Experiment gives TlBiS2 (R-3m) a band gap of 0.4 eV. Calculations on TlBiS2 (space group R-3m) (on the r2SCAN+rVV10 structure) with DFT-HSE06 yield a theoretical least direct gap of 0.83 eV.